Simulation summary

ωB97M-V//ωB97X-D3(BJ) run on gas-phase reaction between HfI₄ and SiCl₂ yielding the insertion product Hf(SiCl₂I)I₃ (remark: this method missed its lab check on transition metals' reaction enthalpies; the bond is only partly broken in the product) finished: reaction enthalpy ΔH_r (298 K) = -49.9 kJ mol⁻¹, ΔG of reaction at 100 °C and 1 bar = 10.2 kJ mol⁻¹, ΔG of reaction at 200 °C and 1 bar = 27.2 kJ mol⁻¹, ΔG of reaction at 300 °C and 1 bar = 44.1 kJ mol⁻¹, ΔG of reaction at 400 °C and 1 bar = 61.1 kJ mol⁻¹